Simulation summary

SnBaTe<sub>2</sub> (P4/mmm, #123) by PBEsol (remark: doubtful: the cell and its end members may not have kept one structure) -> excess enthalpy over a mechanical mixture of Fm-3m SnTe and Fm-3m BaTe 104.7 meV atom⁻¹